Calculated properties

r2SCAN + SOC predicts that tetragonal CaCoMnP2 in I-4m2 has a MAE per unit volume of 0.22 MJ/m³, a magnetocrystalline anisotropy energy of 0.054 meV per magnetic atom, an anisotropy field Ba of 2.0 T, a magnetic hardness parameter of 1.92 and a theoretical maximum energy product of 15 kJ/m³. r2SCAN predicts that monoclinic La2O5Se2Ti2 in C2/m has an RMS atomic displacement (La, a axis, 298 K) of 0.066 Å, an RMS atomic displacement (La, b axis, 298 K) of 0.066 Å, a u_rms of La along c at 298 K of 0.092 Å, an RMS atomic displacement (Ti, a axis, 298 K) of 0.073 Å, an RMS atomic displacement (Ti, b axis, 298 K) of 0.082 Å and a u_rms of Ti along c at 298 K of 0.072 Å. r2SCAN+rVV10 predicts that monoclinic AlCdCuTe3 in Cm has an rms atomic displacement of copper per Cartesian direction at 0 K of 0.053 Å, an rms atomic displacement of cadmium per Cartesian direction at 0 K of 0.047 Å, an rms atomic displacement of aluminum per Cartesian direction at 0 K of 0.055 Å and an rms atomic displacement of tellurium per Cartesian direction at 0 K of 0.040 Å. r2SCAN+rVV10 predicts that Zn(0001) on RuB2(210) (ruthenium diboride structure) has a work of adhesion (lesser of the work of separation and twice the metal surface energy) of 1.57 J m-2. GW (G₀W₀@r2SCAN) gives monoclinic CuS2Sm in P2_1/c (remark: 4f levels left out) a computed bandgap of 2.20 eV. r2SCAN + SOC predicts that holes in orthorhombic B4H16KY in Cmcm has a (PF/τ)_max (600 K) of 12 ×10¹⁰ W/(m K² s) and a (PF/τ)_max (900 K) of 12 ×10¹⁰ W/(m K² s). r2SCAN gives tetragonal CdF10Hg4 in I4/m an EFG Vzz (Hg) of 0.78 ×10²¹ V/m², an EFG asymmetry (Hg) of 0.91, a Hg NQCC (absolute value) of 7.27 MHz and a highest-frequency Hg NQR line of 4.11 MHz. r2SCAN predicts that Au-197 Mossbauer data on hexagonal Ag3Au2La3 in P-62m has a quadrupole splitting (QS) at the Au site of 2.21 mm/s, an EFG Vzz (Au) of 20.8 ×10²¹ V/m² and an EFG asymmetry (Au) of 0.00. r2SCAN gives Ir-193 Mossbauer data on hexagonal F8IrRb3 in P6_3mc a quadrupole splitting (QS) at the Ir site of 6.64 mm/s, an EFG Vzz (Ir) of 43.1 ×10²¹ V/m² and an EFG asymmetry (Ir) of 0.00. r2SCAN gives orthorhombic CaIr2LaMg4 in Amm2 an EFG asymmetry (La) of 0.36. r2SCAN+rVV10 predicts that non-crystalline S0.36Se0.27Te0.19Sb0.18 has an average coordination number of 2.205 and a formation energy per atom (E_form) of -0.027 eV/atom. r2SCAN gives tetragonal Bi2DyIO4 in P4/mmm a hole Fröhlich parameter αh of 2.94, an Eb (hole polaron) of 120 meV and a m_pol (holes) of 2.3 m₀. r2SCAN + SOC predicts that Fe14CoIr in Cmmm has a MAE per unit volume of 0.14 MJ/m³, a magnetocrystalline anisotropy energy of 0.011 meV per magnetic atom, an anisotropy field Ba of 0.14 T, a magnetic hardness parameter of 0.17 and a theoretical maximum energy product of 262 kJ/m³. r2SCAN+rVV10 predicts that I4/mmm Bi2O2Se(103) on Immm RbO(001) has a dipole potential step across the interface of 2.70 eV. HSE06 predicts that hexagonal AuS2V in P6_3/mmc has a computed bandgap of 0.51 eV. r2SCAN predicts that Ir-193 Mossbauer data on rhombohedral Ir3Se8 in R-3 has a quadrupole splitting (QS) at the Ir site of 1.64 mm/s, an EFG Vzz (Ir) of 9.58 ×10²¹ V/m² and an EFG asymmetry (Ir) of 0.83.